Simulation summary

With PBE, we obtain for NbAs (P63mc) a Fermi-surface average of vF of 1.822 10⁵ m/s.
With rev-vdW-DF2, we obtain for TaSbCl (P3m1, trigonal) a Fermi-surface average of vF of 5.432 10⁵ m/s.
With LDA, we obtain for TaScLa2 (Pmm2, orthorhombic) (remark: doubtful) a Fermi-surface average of vF of 2.462 10⁵ m/s.
Calculations on cubic rhenium trioxide (Pm-3m, cubic) (+2% uniaxial deformation along [001], cell otherwise fixed) with PBEsol yield a Fermi-surface average of vF of 8.420 10⁵ m/s, an E(ε) − E(0) of 9.768 meV per atom and a tension-positive uniaxial stress of 11.84 GPa.
Calculations on Nb2SiS (Imm2, orthorhombic) (same cell size and shape as Nb2GeS) with revTPSS yield a Fermi-surface average of vF of 3.199 10⁵ m/s.
With PBEsol, we obtain for InBNSb (P3m1, trigonal) a Fermi-surface average of vF of 4.228 10⁵ m/s.
Calculations on NiSb (nickel antimonide) (P63/mmc, hexagonal) (initial structure: wurtzite) with PBEsol (remark: doubtful) yield a Fermi-surface average of vF of 5.576 10⁵ m/s.
Calculations on 1T-platinum ditelluride with LDA (remark: doubtful) yield a Fermi-surface average of vF of 5.378 10⁵ m/s.
Calculations on SnGe (R-3m, rhombohedral) with PBE (remark: doubtful) yield a Fermi-surface average of vF of 7.108 10⁵ m/s.
Calculations on Heusler MnCo2Si (Fm-3m, cubic) with PBE+D2 yield a Fermi-surface average of vF of 5.418 10⁵ m/s and a largest local spin magnetic moment μ_spin of 2.866 μB. Experimentally, it has an ordered moment of 3.57 μB (Heusler, for Mn).
With r2SCAN+D3(BJ), we obtain for AlGaNSb (R3m, rhombohedral) (remark: doubtful) a Fermi-surface average of vF of 5.192 10⁵ m/s.
With PBE+D3(BJ), we obtain for CuCl2 (cupric chloride) (P4/mmm, tetragonal) a Fermi-surface average of vF of 4.181 10⁵ m/s, a C11 of 143.2 GPa, a C12 of 48.10 GPa, a C13 of -1.49 GPa, a C33 of 17.10 GPa and a C44 of -2.86 GPa.